First-principles data

Calculations on VF4 (No. 53) with r²SCAN+U+rVV10 yield a max. atomic moment of 0.75 μ_B, a magnetization of 0.00 T and a FM stabilisation energy against the most favourable competing order of -8 meV per magnetic atom.
With HSE, we obtain for Cs6Rb3Al3H4F14 (No. 71) a theoretical lowest direct bandgap of 5.00 eV and a theoretical E_gap with SO coupling of 4.99 eV.
Calculations on Ni8CoSn4Te8 (No. 194) with r²SCAN yield a theoretical energy band gap of 0.00 eV.
With r²SCAN+U, we obtain for NaFeTiO4 (Pmc21) a max. atomic moment of 4.00 μ_B, a magnetization of 0.00 T and a FM stabilisation energy against the most favourable competing order of -5 meV per magnetic atom.